Compound; Symmetry; Theory; Volume [Å³ per atom]
Co4AlFe3; Im-3m; EAM (force field); 11.7